DFT results

AlHF₂ adsorbed on the Pt (111) facet by rev-vdW-DF2 => shortest bond from adsorbate Al to surface Pt 2.56 Å, Al-F bond length within the adsorbate 1.71 Å, Al-H bond length within the adsorbate 1.59 Å